crystal, case, theory, remark, result
"HF adsorbed on H-terminated Si(110), with one H on each top Si atom", "not dissociated, surface concentration 0.80E14 cm-2", r2SCAN+rVV10, -, smallest interatomic distance between non-bonded adsorbate H and surface H atoms 1.69 Å; maximum adsorption-induced F–H bond length change 0.010 Å
"ZrCp(NMe2)3 adsorbed on 4H-SiC(0001), with one H on each top Si atom", "coverage 1.02 per nm², intact", r2SCAN+rVV10, -, smallest interatomic distance between non-bonded adsorbate H and surface H atoms 2.32 Å; maximum adsorption-induced Zr–C bond length change -0.043 Å; maximum adsorption-induced Zr–N bond length change 0.027 Å
"trimethyl(pyrrolidino)silane adsorbed on diamond(100)-(2×1), with one H on each dimer atom", "not dissociated, surface concentration 0.99E14 cm-2", r2SCAN+rVV10, -, smallest interatomic distance between non-bonded adsorbate H and surface H atoms 2.28 Å; maximum adsorption-induced C–N bond length change 0.012 Å
SiHMe3 adsorbed on α-cristobalite SiO2(101) with 4.9 single silanols per nm², "coverage 0.61 per nm², intact", r2SCAN+rVV10, -, smallest interatomic distance between non-bonded adsorbate H and surface H atoms 1.71 Å; maximum adsorption-induced Si–H bond length change 0.016 Å
"HNEt2 adsorbed on TiN(111), with a full layer of NH in the places of the next N", "not dissociated, surface concentration 1.08E14 cm-2", r2SCAN+rVV10, an idealized termination, smallest interatomic distance between non-bonded adsorbate H and surface H atoms 2.03 Å
MgCp2 adsorbed on β-Si3N4(0001) with 6.0 F and 6.0 NH per nm², "not dissociated, surface concentration 0.67E14 cm-2", r2SCAN+rVV10, -, smallest interatomic distance between non-bonded adsorbate H and surface H atoms 2.01 Å; maximum adsorption-induced Mg–C bond length change 0.027 Å
C2H6 adsorption complex on Si0.5Ge0.5(100)-(2x1) at an hydrogen coverage of one atom per dimer atom, "not dissociated, surface concentration 0.82E14 cm-2", r2SCAN+rVV10, one random arrangement of the alloy, smallest interatomic distance between non-bonded adsorbate H and surface H atoms 2.43 Å; maximum adsorption-induced C–H bond length change 0.002 Å; largest change in C–C bond distance upon adsorption -0.001 Å
"GeEt4 adsorbed on hydroxylated α-Al2O3(0001), with 15.3 bridging OH per nm²", "not dissociated, surface concentration 0.73E14 cm-2", r2SCAN+rVV10, -, smallest interatomic distance between non-bonded adsorbate H and surface H atoms 1.93 Å